First-principles data

| Compound | Symmetry | Case | Functional | Result |
|---|---|---|---|---|
| K₂NbBr₂I₄ | C2/m | - | r²SCAN | energy of formation -1.33 eV/atom |
| BaSrAg2Zn2 | P-3m1 | neutral Ag vacancy, 24-atom cell | r2SCAN+SOC | density of states within about 0.4 eV of the Fermi level 0.655 states/eV per atom |
| YSc₄ | I4/m | - | WC | density of states within about 0.2 eV of the Fermi level 1.933 states/eV per atom |
| CrAl | P4/nmm | neutral vacant Al site, 32-atom supercell | LDA | density of states within about 0.4 eV of the Fermi level 0.706 states/eV per atom |